First-principles data

Formula	Symmetry	System	Method	Remark	Result
wurtzite beryllium monoxide	P6₃mc, #186	vacant O site (VO), q = -2	r2SCAN	leaves out electrons in basins with no nucleus	Bader charge of O (mean over 3 atoms 2.8 Å from the defect's centre) -1.75 e; Bader charge of O (mean over 2 atoms 2.9 Å from the defect's centre) -1.72 e; Bader charge of O (one atom 4.6 Å from the defect's centre) -1.70 e
diffusive transport of carbon along the Σ3[1-10](112) symmetric tilt GB in molybdenum (bcc)	-	-	RPBE	the same calculation in r2SCAN missed its lab check	energy of the substitutional C above the most stable state of C there 2.08 eV; energy of the interstitial C above the most stable state of C there 0.00 eV
bare Cu(111)	-	MoF6 adsorbed, 0.88 nm² cell	r2SCAN+rVV10	-	shortest distance from the molecule's F to the surface's Cu 2.04 Å; elongation of the molecule's most stretched Mo-F bond on adsorption 9 %; net Bader charge of the adsorbed molecule -0.95 e
bare Ru(0001)	-	Cl atom (in Cl4Mo; bonded to Mo, and to Ru of the surface; one of 2 alike) of the adsorbed product of the step MoCl5 → MoCl4* + Cl*, coverage 0.99 per nm²	RPBE ΔSCF on r2SCAN+rVV10 geometries	not checked against measurements; the product may have lower forms	core-level Cl 2p3/2 binding-energy shift (relative to Cl bonded to H in gaseous HCl, after adding the adsorbate-free surface's work function) -3.94 eV
intralayer interstitial N in free-standing monolayer WS₂ (2H phase)	-	-	HSE06	the same atoms are lower as another defect; a charge is only barely stable; such values missed their lab check	transition level above valence band (+1/0) 0.04 eV; transition level below conduction band (+1/0) 2.32 eV; transition level relative to the vacuum level (+1/0) -6.07 eV
isolated slab with 8 metal-atom layers built from bulk P21/c HfO₂ in the (-101) orientation	-	+1.5% in-plane biaxial strain, unpassivated	r2SCAN on r2SCAN+rVV10 geometries	not checked against measurements	surface energy (mean of both faces, relative to the equally strained crystal) 1.55 J/m²; energy relative to the bulk monoclinic (P21/c) phase without strain 449.1 meV per cation; energy of the equally strained crystal that it was cut from relative to the bulk monoclinic (P21/c) phase without strain 15.6 meV per cation; magnitude of the difference between its faces' vacuum levels 0.00 eV
β-Si₃N₄(0001) (NH₂: 6.0 nm⁻², NH: 6.0 nm⁻²)	-	etch step (*N)ZrF3 + HF(g) → *NH + ZrF4(g) (HF breaking the last Zr-N back bond; once the site has reacted with 2 HF; Zr in place of the reacting Si atom; the site also has a dative bond to *NH2), 1.50 nm² surface cell	RPBE//r2SCAN+rVV10	r2SCAN+rVV10 missed its lab check on barriers; a lower adsorbed state, with the proton already passed, may exist	activation barrier (from the adsorbed state) 0.91 eV
reaction SiC* → C* + Si* on Co/Si-terminated CoSi(100)	-	-	rev-vdW-DF2	-	C-Si distance in the transition state (breaking bond) 2.88 Å; magnitude of the transition state's imaginary frequency (rigid slab) 81 cm-1; net Bader charge on the adsorbate in the transition state -1.56 e; zero-point correction to the forward barrier -0.02 eV
substitutional N at the O site in a-InGaZnO with In:Ga:Zn = 1:1:2	-	site: O, original bonds: O–Ga 1.86 Å, O–Ga 1.88 Å, O–Zn 1.99 Å	r2SCAN	a learned potential made the glass; not checked against measurements, and a related check on crystals missed; one site in one model	reaction energy of filling the O vacancy (negative if favourable) (from ½N2, charge 0 when empty and -1 when filled, Fermi level at the conduction band minimum) 0.05 eV; reaction energy of filling the O vacancy (negative if favourable) (from ½N2, charge +2 when empty and -1 when filled, Fermi level at the conduction band minimum) -0.11 eV
InGaZnO₄ in the amorphous state	-	O atom (of those within 4 Å) whose 1s level changes most at an O vacancy (charge 0)	r2SCAN with a full core hole	such values missed their lab check; a learned potential made the glass; some sites may ionize in a larger cell; some sites include a lasting rearrangement of the glass	shift of the centroid of the O K-edge absorption (relative to the same atom without the defect, mean over 64 sites) -0.06 eV; shift of the centroid of the O K-edge absorption (relative to the same atom without the defect, lowest of 64 sites) -0.52 eV; shift of the centroid of the O K-edge absorption (relative to the same atom without the defect, highest of 64 sites) 0.61 eV; scatter (1σ) of the shift of the centroid of the O K-edge absorption (over 64 sites) 0.22 eV; shift of the centroid of the O K-edge absorption (relative to the same atom without the defect, mean over the 3 sites where it's bonded to 2 Ga and 1 Zn) -0.18 eV; shift of the centroid of the O K-edge absorption (relative to the same atom without the defect, mean over the 6 sites where it's bonded to 1 Ga and 2 Zn) 0.13 eV
a-InGaZnO (In:Ga:Zn = 3:1:1)	-	O atom (neighbours In at 2.07 Å (which has 5 O), In at 2.11 Å (5 O), In at 2.12 Å (5 O)), pristine, quenched model 2	LAK ΔSCF on r2SCAN geometries	not checked against measurements; a learned potential made the glass	core-level O 1s binding-energy shift (relative to its element's mean in the defect-free film) -0.42 eV
lone O adatom on free-standing Cairo-pentagonal monolayer PdSe₂	-	-	HSE06	such sites, shapes and spins missed their lab check	height of the O atom above the sheet's outer atomic plane (charge 0) 0.87 Å; Bader charge of the O atom (charge 0) -1.03 e; net spin moment (charge -1) 1 μB; distance from the O atom to its nearest neighbour, Se (charge -1) 1.64 Å; height of the O atom above the sheet's outer atomic plane (charge -1) 1.48 Å; Bader charge of the O atom (charge -1) -1.02 e
O vacancy occupied by two H in amorphous In-Zn oxide with In:Zn = 5:1	-	averaged over sites	r2SCAN	a learned potential made the glass; not checked against measurements; the RPA puts such levels lower in energy	transition level below conduction band (+2/0) -1.31 eV; transition level below conduction band (+2/0, after any downhill hop at each charge) -1.22 eV
wurtzite zinc monoxide	P6₃mc, #186	substitutional F impurity at the O site adjacent to a vacant Zn site (FO–VZn), ground-state structure at each charge state q	DD-r2SCAN	not checked against measurements	transition level above valence band (0/-1) 1.27 eV; pressure coefficient of the transition level's height above the valence band (0/-1) -13 meV/GPa; pressure coefficient of the transition level's depth below the conduction band (0/-1) 28 meV/GPa
Ga₂O₃ in the amorphous state	-	O atom (bonded to 3 Ga at 1.82 to 2.01 Å) (the lower in coupling of 2 such), pristine, quenched model 4	HSE06 on r2SCAN geometries	such values missed their lab check; a learned potential made the glass	quadrupole coupling C_Q of ¹⁷O 5.86 MHz
an extra Mo atom in amorphous La2O3	-	charge +4, Fermi level at mid-gap, mean over cells' lowest sites	r2SCAN	not checked against measurements; a learned potential made the glass; the glass settled further in some cells	solution energy (against bulk Mo) -0.02 eV; solution energy (against a free Mo atom) -5.64 eV
CHCHCHCH/TiN(100) with mixed N/Ti termination	-	-	optB88-vdW//rev-vdW-DF2	the same calculation in rev-vdW-DF2 missed its lab check	formation energy (against CH4(g) and H2(g)) 5.45 eV
Al on Pt's site in a stack of amorphous HfO2 between Pt(111) electrodes	-	in the interfacial atomic layer of the electrode at interface 1, 1 O and 9 Pt nearest neighbours, areal density 9.9×10¹³ cm⁻²	r2SCAN	one site in one model; not checked against measurements	formation energy at the electrode's Fermi level (against fcc Al and fcc Pt) -2.90 eV
O⁻ formation from gas-phase WOCl⁻ by neutral loss of WCl	-	-	ωB97M-V//ωB97X-D3(BJ)	not checked against measurements; a ground state's spin is unsure	dissociation energy at 0 K 7.95 eV
amorphous SiO2 with 4.1 Si-CH3 per nm²	-	etch step (*O)2Si(CH3)2 + HF(g) + NH3(g) → (*O)2SiF(CH3) + CH4(g) + NH3(g) (HF replacing CH3, with NH3 as the proton's relay), at the Si that starts bonded to O at 1.64, O at 1.65, C at 1.84 and C at 1.85 Å, whose 1.84 Å bond breaks, 1.45 nm² cell	RPBE//r2SCAN+rVV10	not checked against measurements; may include the release of crowding strain; one patch of a glass that a learned potential made; one site of one small amorphous model	reaction energy (from the separated reactants to the separated products) -2.36 eV; reaction energy (from the separated reactants to the adsorbed products, before desorption) -2.24 eV
zinc blende GeSi	F-43m, #216	substitutional Cd impurity at the Si site (CdSi), an ordered alloy, charge -2, atom: Si with 4 Ge at 2.37 to 2.41 Å, 3.9 Å from the defect	HSE06 ΔSCF on r2SCAN geometries	such values missed their lab check; one k-point can split like atoms by about 0.3 eV; the frozen core may make Si's shifts 10 to 20% too large	core-level Si 2p binding-energy shift (relative to the perfect crystal) -0.58 eV
wurtzite-structure Al₀.₇₅Sc₀.₂₅N with 8.33% of its cation sites occupied by La	-	film orientation (0001), biaxial strain -2%, one Al₃₂Sc₁₂La₄N₄₈ SQS, switching path: uniform, via layered hexagonal	r2SCAN+rVV10	this method missed its lab check; real films switch at far lower fields	intrinsic coercive field from the path's steepest slope (forward) 40.0 MV/cm; intrinsic coercive field from the path's steepest slope (backward) 40.4 MV/cm
clean Si(001)-2×1 with rebonded SB steps	-	reaction SiHCl(g) → SiHCl* (addition to dangling bonds; the Si atom bridges the two sites) at two neighbouring rebonded atoms at a step's foot (bare Si and bare Si), 4.73 nm² cell	HSE06-D3(BJ)//r2SCAN+rVV10	not checked against measurements; a structure isn't fully relaxed; the steps were kept buckled, though a level form with spins is lower in some methods	reaction energy (from the separated reactants to the product) -3.66 eV
Sb in place of one Mo atom 3.1 Å below the Si-terminated tetragonal MoSi2(112) surface	-	-	BEEF-vdW on rescaled rev-vdW-DF2 geometries	the same calculation in rev-vdW-DF2 missed its lab check on pure metals; metastable, as a structure with a displaced host atom lies lower	substitution energy (Sb taken from gaseous SbH3 minus 3/2 H2, Mo returned to solid Mo) 3.32 eV; segregation energy (from the like site 5.0 Å deep, negative if this site is favored) -1.02 eV
the gas-phase reaction SiF3(NiPr2) → SiF3 + NiPr2	-	-	PBE0-D3(BJ)	not checked against measurements	bond dissociation enthalpy at 298 K 417.2 kJ/mol; reaction entropy at 298 K and 1 bar 192 J/(mol K)
Al₄Ca	I4/mmm, #139	Cl in an interstitial position (Clᵢ)	r2SCAN	not checked against measurements; a host atom left its site as it relaxed; may depend on the cell's size	formation energy relative to that of Cl's most stable site (extreme Al-rich limit, where a native defect costs no energy) 1.38 eV; formation energy relative to that of Cl's most stable site (extreme Ca-rich limit, where a native defect costs no energy) 1.43 eV; formation energy relative to that of Cl's most stable site (chemical potentials midway between their two extremes) 1.07 eV
gas-phase ion-pair formation e⁻ + Ge(OH)(OiPr) → Ge(OH)⁻ + OiPr⁺ (rearranged) + e⁻	-	-	PBE0-D3(BJ)//ωB97X-D3(BJ)	not checked against measurements	thermochemical threshold energy at 0 K 8.88 eV
Mo native oxide, modeled as a-MoO₃ with 4.1 OH/nm²	-	MoCl5 adsorbed on a full inhibitor layer of butanethiol (bound by BuSH + OH* → C4H9S* + H2O; 4.1 per nm²), less one molecule per cell,, 1.46 nm² supercell	optB88-vdW//r2SCAN+rVV10	not checked against measurements; one patch of a glass that a learned potential made	molecular adsorption energy (negative if bound) -1.11 eV
SiH3F adsorbed on Ru/Si-terminated CsCl-type RuSi(110)	-	-	detailed balance with unit sticking on r2SCAN+rVV10//rev-vdW-DF2	the same calculation in rev-vdW-DF2 missed its lab check on binding energies; some starts fell apart, so it may be short-lived	log10 of the desorption rate constant in s⁻¹ (200 °C) -3.6; log10 of the desorption rate constant in s⁻¹ (300 °C) -0.1; log10 of the desorption rate constant in s⁻¹ (400 °C) 2.3
bare α-Al2O3(0001)	-	ordered monolayer of the carboxylic acid C12H24O3 (R-COOH → RCOO* + H*, R = 11-hydroxyundecyl, H* on a surface anion), 5.11 molecules per nm², 1 per cell	rev-vdW-DF2	not checked against measurements	reaction energy per molecule (from the uncoated surface and the gas, negative if favourable) -3.03 eV; reaction energy per area (from the uncoated surface and the gas, negative if favourable) -15.5 eV/nm²
wurtzite AlN with Be on 4.17% of the cation sites and Hf on 4.17% of the cation sites	-	stress-free, one quasi-random Al44Be2Hf2N48 cell, single domain	r2SCAN+rVV10	-	clamped-ion piezoelectric constant e33 -0.47 C/m²; internal-strain part of the piezoelectric constant e33 2.10 C/m²; clamped-ion elastic constant C33 462 GPa
gas-phase reaction Si(CH3)3(N(CH3)2) + Si(NH2)4 → Si(CH3)3(NHSi(NH2)3) + HN(CH3)2	-	second reactant: a molecular model of an amino group; surface modeled: silicon nitride	PW6B95-D3(BJ)//ωB97X-D3(BJ)	not checked against measurements	reaction enthalpy at 298 K -16.3 kJ/mol